Q: What does DFT (r2SCAN) give for Pb5Se4Te in #71?
A: The volume is 31 Å³ per atom.

Q: What does DFT (r2SCAN) give for Hf3S4Se2 in #8?
A: The calculated smallest direct gap is 1.308 eV.

Task: estimate the SCAN+rVV10 result for Cs2Na2PoTe in #74 (remark: doubtful: it includes the strain energy of another functional's geometry).
Answer: energy of mixing from CsNaPo and CsNaTe in the P4/nmm structure 1.244 meV/atom

Q: What does DFT (r2SCAN) give for Zn2GeSiN4 in #82 ((001) in-plane biaxial strain of -2%)?
A: The strain normal to the (001) plane is 2.228 %.

Q: What does DFT (PBEsol) give for CaNiZnAl2 in #107?
A: The volume is 18 Å³ per atom.

Task: estimate the HISS+SOC result for In4GaAl3As8 in #119.
Answer: calculated smallest direct gap 1.418 eV

Q: What does DD-r2SCANH give for Sc2GeSnO6 in #146?
A: The calculated band gap is 3.8 eV.

Q: What does hybrid DFT (HSE06) give for Y2S in #186 (cell parameters taken from Sc2S)?
A: The density of states within about 0.2 eV of the Fermi level is 0.462 states/eV per atom.

Task: estimate the PBEsol+D3(BJ) result for Mg2Hg2SSe3 in #156 (remark: doubtful: it includes the strain energy of another functional's geometry).
Answer: energy of formation -0.7 eV per atom

Task: estimate the WC result for Na2YBiTe4 in P2/m (+2% biaxial strain in the (100) plane).
Answer: energy relative to the unstrained cell 3.695 meV/atom and mean in-plane stress, positive in tension 0.903 GPa

Task: estimate the DFT (PBEsol) result for Co2TiSi2 in #139 (cell parameters taken from Co2HfSi2).
Answer: resistivity times mean free path, ρλ (along c) 7.927 10⁻¹⁶ Ω m²

Task: estimate the DFT (LDA) result for In2AlP3 in Cm.
Answer: energy of formation -0.1 eV per atom

Task: estimate the PET-OMat-S (machine-learned potential) result for BaSr2Mg in #225.
Answer: volume 44 Å³ per atom

Task: estimate the MACE-MPA-0 (machine-learned potential) result for MoAl4 in #166.
Answer: shear modulus (Hill average) 27.45 GPa, Young's modulus (Hill average) 75.48 GPa, elastic constant C11 140.8 GPa, elastic constant C12 107.4 GPa, elastic constant C13 68.49 GPa and elastic constant C33 139.2 GPa

Q: What does MACE-MPA-0 (machine-learned potential) give for V2Cu3 in I4/mmm?
A: The energy of formation is 0.1 eV per atom.

Task: estimate the DFT (PBEsol) result for Ta2AlC MAX phase ((11-20) in-plane biaxial strain of -3%).
Answer: density of states within about 0.2 eV of the Fermi level 0.301 states/eV per atom, energy relative to the unstrained cell 31.75 meV/atom and mean in-plane stress, positive in tension -12.41 GPa

Q: What does hybrid DFT (HSE06) give for lanthanum orthovanadate (LaVO4) in #88 (cell parameters taken from LaTaO4)?
A: The calculated smallest direct gap is 4.717 eV.

Q: What does hybrid DFT (HSE06) give for TiZnB in #164?
A: The density of states within about 0.2 eV of the Fermi level is 0.249 states/eV per atom.

Q: What does DFT (r2SCAN) give for Al4Si3GeP4 in #8?
A: The calculated band gap is 1.2 eV.

Q: What does r2SCAN+rVV10 give for Ta2ZrGe6 in #21?
A: The calculated band gap is 0.0 eV.

Task: estimate the PET-MAD-S 1.6 (machine-learned potential) result for In3AlN4 in #215.
Answer: volume 14 Å³ per atom

Task: estimate the DFT (PBEsol) result for Sc3RuAg2 in P4/mmm.
Answer: volume 18 Å³ per atom

Task: estimate the optB88-vdW result for InGa2AlP4 in #12.
Answer: density of states within about 0.2 eV of the Fermi level 0.344 states/eV per atom

Q: What does TASK give for Cs2MgZnSTe2 in #8?
A: The calculated band gap is 3.4 eV.

Q: What does hybrid DFT (HSE06) give for TiGaSi in Cmcm (-2.4% biaxial strain in the (001) plane)?
A: The calculated band gap is 0.0 eV.

Task: estimate the DFT (PBEsol) result for V2MoSi2 in #127 (remark: without LO-TO splitting).
Answer: top optical phonon 490 cm⁻¹

Q: What does DFT (r2SCAN) give for ruthenium metal (Ru) (uniaxial strain ∥ [0001]: +3%, transverse dimensions constant) (remark: doubtful)?
A: The energy relative to the unstrained cell is 23.86 meV/atom.

Task: estimate the hybrid DFT (HSE06) result for MgRuTe in F-43m (remark: doubtful: it includes the strain energy of another functional's geometry).
Answer: energy of formation -0.2 eV per atom

Task: estimate the DFT (r2SCAN) result for LiSiNO in #59.
Answer: mean electron mass 0.54 electron masses

Q: What does hybrid DFT (HSE06) give for LaScS2 in #123?
A: The density of states within about 0.2 eV of the Fermi level is 0.525 states/eV per atom, the mean Fermi velocity is 6.901 10⁵ m/s, the shear modulus (Hill average) is 39.66 GPa, the Young's modulus (Hill average) is 104.0 GPa, the elastic constant C11 is 142.8 GPa and the elastic constant C12 is 102.1 GPa.

Task: estimate the hybrid DFT (HSE06) result for WNi3Mg2 in P4/mmm.
Answer: calculated band gap 0.0 eV

Q: What does vdW-DF3-opt2 give for SnPt4S3Se7 in #156?
A: The volume is 21 Å³ per atom.